When stannite-type Cu2CdSnS4 (+0.5% axial strain in the [100] direction) is calculated with r²SCANh, the calculated band gap is 1.04 eV. Experimentally, unstrained Cu2CdSnS4 (tetragonal, I-42m) has a band gap of 1.38 eV. We ran DFT (r2SCAN) on MnSbS2Br in C2/m (-1% biaxial strain in the (001) plane) and found that its calculated band gap is 1.28 eV. When B2 AgMg in Pm-3m is calculated with MACE-MPA-0 (machine-learned potential) (remark: without LO-TO splitting), the highest zone-center phonon is 186 cm-1. When MgC2 in P4_2/mnm, No. 136 is calculated with mTASK, the electron effective mass is 0.41 m_e. When SrY4Ag5 in P4/mmm, No. 123 is calculated with DFT (r2SCAN), the formation energy is -0.32 eV/atom. We ran GW (G0W0 from HSE06) on Bi6O8Se in R-3 and found that its onset of strong absorption (10 per μm) is 3.627 eV, its reflectance at 589 nm is 19.20 %, its refractive index at 589 nm is 2.560, its extinction coefficient at 589 nm is 0.000, its refractive index at 193 nm is 2.106 and its extinction coefficient at 193 nm is 1.569. We ran DFT (PBEsol) on NbCu3Al in Cmcm (-0.75% uniaxial strain along [001]) and found that its density of states within about 0.2 eV of the Fermi level is 0.463 states/eV per atom, its energy relative to the unstrained cell is 0.168 meV/atom and its uniaxial stress, positive in tension is -0.670 GPa. When Ca2MgHg4Ga3 in P-4m2, No. 115 is calculated with DFT (PBEsol), the density of states within about 0.2 eV of the Fermi level is 0.392 states/eV per atom, the shear modulus (Hill average) is 19.55 GPa, the Young's modulus (Hill average) is 52.51 GPa, the elastic constant C11 is 74.65 GPa, the elastic constant C12 is 39.46 GPa and the elastic constant C13 is 47.00 GPa.